Computed values

DFT-PBEsol gives the band of the N-C stretch of CH3 bonded to N (mixed with the N-C stretch of CH2 bonded to C and N; the higher in wavenumber of 2 such; one mode per cell) at the reacting site before the step O-H* + O-Hf(NEtMe)3* → (O)2Hf(NEtMe)2* + HNEtMe (earlier: Hf(NEtMe)4 binds at O-H and loses NEtMe as HNEtMe) on amorphous SiO2 with 4.1 OH per nm² (1.5 nm² cell) (remark: not checked against measurements; one small patch, and a learned potential made the glass; rough, from few k-points) an in-plane infrared intensity I_x + I_y per cell of 56 km/mol.
DFT-PBEsol gives the band of the symmetric Si-C stretch of CH3 bonded to Si (one mode per cell) at the reacting site after the step O-H* + SiMe3(NMe2) → O-SiMe3* + HNMe2 on hydroxylated α-Al2O3(1-102), with 4.1 terminal OH and 4.1 bridging OH per nm² (1.2 nm² cell) (remark: not checked against measurements; the product may have lower forms; rough, from few k-points) an in-plane infrared intensity I_x + I_y per cell of 38 km/mol.
rev-vdW-DF2 gives the band of the bend of OH bonded to Ga and In (the highest in wavenumber of 3 such; one mode per cell) at the reacting site after the step O-H* + O-SiH2(NEt2)* → (O)2SiH2* + HNEt2 (earlier: SiH2(NEt2)2 binds at O-H and loses NEt2 as HNEt2) on a-InGaZnO4 terminated by OH at an areal density of 6.9 nm⁻² (simulation cell of 1.2 nm²) (remark: not checked against measurements; one small patch, and a learned potential made the glass; the product may have lower forms) an infrared band strength per cell for out-of-plane polarisation of 5.7 km/mol.
DFT-PBEsol predicts that the band of the scissor of GeH2 bonded to Ge (mixed with the scissor of GeH2 bonded to two Ge; one mode per cell) at the reacting site after the step Ge2H6(g) → Ge2H5* + H* (at the two atoms of one dimer (bare Ge and bare Ge)) on clean (2 × 1) Si(001) surface (simulation cell of 2.4 nm²) (remark: not checked against measurements; the product may have lower forms) has an infrared band strength per cell for out-of-plane polarisation of 0.2 km/mol.
rev-vdW-DF2 gives the band of the symmetric C-H stretch of CH3 bonded to Si (one mode per cell) at the reacting site after the step SiMe3(NMe2) → SiMe3* + NMe2* on bare β-Si3N4(0001) (1.5 nm² cell) (remark: not checked against measurements; the product may have lower forms) an infrared band strength per cell for out-of-plane polarisation of 5.3 km/mol.